Calculated properties

HSE06 on r2SCAN geometries run on amorphous In-Ga oxide (In:Ga = 1:5), Ga atom (bonded to 4 O; to 5 O without the defect; 3.33 Å from the defect) at interstitial H (charge +1; as a hydroxyl; nearest metals Ga at 2.5 Å, In at 2.6 Å, Ga at 2.6 Å, Ga at 2.7 Å and In at 2.8 Å) (remark: such values missed their lab check; a learned potential made the glass; the sign means little, as η is near 1) finished: gallium-71 quadrupolar coupling C_Q = 21.6 MHz
HSE06 on r2SCAN geometries run on amorphous In-Ga-Zn oxide (In:Ga:Zn = 2:3:1), Ga atom (bonded to 4 O at 1.83 to 1.93 Å) (the lower in coupling of 2 such), defect-free, quenched sample 4 (remark: such values missed their lab check; a learned potential made the glass; the sign means little, as η is near 1) finished: gallium-71 quadrupolar coupling C_Q = -15.5 MHz
HSE06 on r2SCAN geometries run on amorphous Ga-Zn oxide (Ga:Zn = 2:1), Ga atom (bonded to 4 O; to 5 O without the defect; 2.77 Å from the defect) at an O vacancy with one H 4.1 Å away (charge -1; as H on metal; the missing O was bonded to 2 Ga and 1 Zn; the metals nearest to the vacant site are Zn at 1.3 Å, Ga at 1.4 Å, Ga at 2.5 Å, Ga at 3.3 Å and Ga at 3.7 Å) (remark: such values missed their lab check; a learned potential made the glass; metals trap two of the electrons; includes a lasting rearrangement of the glass) finished: gallium-71 quadrupolar coupling C_Q = -31.5 MHz
LAK on r2SCAN geometries run on amorphous gallium zinc oxide with an atomic Ga:Zn ratio of 5:1, Ga atom (with a share of the trapped electrons; neighbours O at 1.92, 1.93 and 1.96 Å; nearest metal Ga at 2.39 Å; 3.39 Å from the defect) at interstitial H (charge -1; as a hydroxyl; nearest metals Ga at 2.5 Å, Ga at 2.5 Å, Ga at 2.5 Å, Zn at 2.6 Å and Ga at 3.2 Å) (remark: such values missed their lab check; a learned potential made the glass; metals trap two of the electrons) finished: gallium-71 quadrupolar coupling C_Q = -32.3 MHz, asymmetry η_Q of the quadrupole coupling tensor = 0.16
r2SCAN run on amorphous gallium zinc oxide with an atomic Ga:Zn ratio of 1:1, Ga atom (bonded to 4 O at 1.81 to 1.88 Å) (the lower in coupling of 2 such), quenched sample no. 5, free of defects (remark: such values missed their lab check; a learned potential made the glass) finished: gallium-71 quadrupolar coupling C_Q = -9.3 MHz, asymmetry η_Q of the quadrupole coupling tensor = 0.33
HSE06 on r2SCAN geometries run on non-crystalline In–Ga–Zn oxide with [In]:[Ga]:[Zn] = 3:2:1, Ga atom (bonded to 4 O; 3.45 Å from the defect) at an O vacancy holding one H (charge -1; as H on metal; the missing O was bonded to 1 In and 2 Ga; nearest metals Ga at 1.8 Å, In at 2.4 Å, Ga at 2.8 Å, In at 3.4 Å and Ga at 3.5 Å) (remark: such values missed their lab check; a learned potential made the glass; it may ionize in a larger cell; metals trap two of the electrons, and in HSE06 such forms are almost never as stable as charge +1) finished: gallium-71 quadrupolar coupling C_Q = -9.9 MHz
r2SCAN run on non-crystalline In–Ga–Zn oxide with [In]:[Ga]:[Zn] = 1:4:1, Ga atom (bonded to 4 O; 3.40 Å from the defect) at interstitial H (charge -1; as H on metal; nearest metals Zn at 1.7 Å, In at 1.8 Å, Ga at 2.8 Å, Ga at 2.9 Å and Ga at 3.4 Å) (remark: such values missed their lab check; a learned potential made the glass; usually not the lowest form at this charge) finished: gallium-71 quadrupolar coupling C_Q = 14.9 MHz, asymmetry η_Q of the quadrupole coupling tensor = 0.56
HSE06 on r2SCAN geometries run on non-crystalline In–Ga–Zn oxide with [In]:[Ga]:[Zn] = 4:1:1, Ga atom (bonded to 4 O; to 5 O without the defect; 3.76 Å from the defect) at an O vacancy (charge +2; the missing O was bonded to 3 In; nearest metals In at 2.3 Å, In at 2.5 Å, In at 2.8 Å, In at 3.0 Å and In at 3.1 Å) (remark: such values missed their lab check; a learned potential made the glass) finished: gallium-71 quadrupolar coupling C_Q = 15.5 MHz
HSE06 on r2SCAN geometries run on amorphous form of Ga2O3, Ga atom (with a share of the trapped electrons; neighbours O at 1.88, 1.89 and 1.95 Å; nearest metal Ga at 2.41 Å; 2.83 Å from the defect) at interstitial H (charge -1; as a hydroxyl; nearest metals Ga at 2.4 Å, Ga at 2.6 Å, Ga at 2.8 Å, Ga at 2.8 Å and Ga at 2.9 Å) (remark: such values missed their lab check; a learned potential made the glass; metals trap two of the electrons) finished: gallium-71 quadrupolar coupling C_Q = 22.9 MHz, asymmetry η_Q of the quadrupole coupling tensor = 0.79
LAK on r2SCAN geometries run on amorphous indium gallium oxide with an atomic In:Ga ratio of 1:2, Ga atom (with a share of the trapped electrons; neighbours O at 1.88, 1.88 and 1.93 Å; nearest metal Ga at 2.78 Å; 1.5 Å from the defect) at an O vacancy (charge 0; the missing O was bonded to 2 In and 2 Ga; nearest metals Ga at 1.5 Å, In at 1.8 Å, In at 2.2 Å, Ga at 2.5 Å and Ga at 3.7 Å) (remark: such values missed their lab check; a learned potential made the glass) finished: gallium-71 quadrupolar coupling C_Q = 23.6 MHz, asymmetry η_Q of the quadrupole coupling tensor = 0.48
HSE06 on r2SCAN geometries run on non-crystalline In–Ga–Zn oxide with [In]:[Ga]:[Zn] = 1:2:1, Ga atom (bonded to 4 O; 3.88 Å from the defect) at interstitial H (charge -1; as H on metal; nearest metals In at 1.7 Å, Ga at 2.5 Å, Ga at 3.1 Å, Ga at 3.1 Å and In at 3.2 Å) (remark: such values missed their lab check; a learned potential made the glass; usually not the lowest form at this charge) finished: gallium-71 quadrupolar coupling C_Q = 10.5 MHz
HSE06 on r2SCAN geometries run on amorphous indium gallium oxide with an atomic In:Ga ratio of 1:1, Ga atom (bonded to 5 O at 1.85 to 2.20 Å), quenched sample no. 6, free of defects (remark: such values missed their lab check; a learned potential made the glass) finished: gallium-71 quadrupolar coupling C_Q = 22.8 MHz
HSE06 on r2SCAN geometries run on amorphous indium gallium oxide with an atomic In:Ga ratio of 3:1, Ga atom (with a share of the trapped electrons; neighbours O at 1.88, 1.88 and 2.00 Å; nearest metal In at 2.67 Å; 1.7 Å from the defect) at an O vacancy holding one H (charge -1; as H on metal; the missing O was bonded to 3 In and 1 Ga; nearest metals Ga at 1.7 Å, In at 1.9 Å, In at 2.4 Å, In at 2.5 Å and In at 3.6 Å) (remark: such values missed their lab check; a learned potential made the glass; it may ionize in a larger cell; metals trap two of the electrons, and in HSE06 such forms are almost never as stable as charge +1; the sign means little, as η is near 1) finished: gallium-71 quadrupolar coupling C_Q = -23.7 MHz, asymmetry η_Q of the quadrupole coupling tensor = 0.97
LAK on r2SCAN geometries run on amorphous InGaZnO4 cooled from the melt at 3 K/ps, Ga atom (with a share of the trapped electrons; neighbours O at 1.86, 1.87 and 1.91 Å; nearest metal In at 2.64 Å; 2.58 Å from the defect) at an O vacancy holding one H (charge -1; as H on metal; the missing O was bonded to 1 In, 1 Ga and 1 Zn; nearest metals Zn at 1.7 Å, In at 2.0 Å, Ga at 2.6 Å, Ga at 3.4 Å and Ga at 3.6 Å) (remark: such values missed their lab check; a learned potential made the glass; metals trap two of the electrons, and in HSE06 such forms are almost never as stable as charge +1) finished: gallium-71 quadrupolar coupling C_Q = 29.7 MHz, asymmetry η_Q of the quadrupole coupling tensor = 0.16
HSE06 on r2SCAN geometries run on amorphous gallium zinc oxide with an atomic Ga:Zn ratio of 1:5, Ga atom (bonded to 4 O; 3.35 Å from the defect) at interstitial H (charge -1; as H on metal; nearest metals Zn at 1.6 Å, Zn at 1.7 Å, Ga at 3.3 Å, Zn at 3.4 Å and Zn at 3.5 Å) (remark: such values missed their lab check; a learned potential made the glass; usually not the lowest form at this charge; includes a lasting rearrangement of the glass) finished: gallium-71 quadrupolar coupling C_Q = 7.0 MHz
HSE06 on r2SCAN geometries run on non-crystalline In–Ga–Zn oxide with [In]:[Ga]:[Zn] = 1:1:4, Ga atom (bonded to 4 O; 3.07 Å from the defect) at an O vacancy holding two H (charge +2; as one H on metal and a hydroxyl; the missing O was bonded to 2 In and 2 Zn; nearest metals In at 1.9 Å, Zn at 2.1 Å, Zn at 2.2 Å, Ga at 3.1 Å and In at 3.2 Å) (remark: such values missed their lab check; a learned potential made the glass) finished: gallium-71 quadrupolar coupling C_Q = 14.4 MHz